InGaZnO4 [P2/m], Si on Ga's site next to interstitial O, Ga and Zn ordered in rows, charge -1, C1 symmetry by RPBE at r2SCAN's lattice → average Si–O bond length over 4 bonds to the defect Si 1.699 Å, defect bond length d_O-Si (2nd shortest) 1.699 Å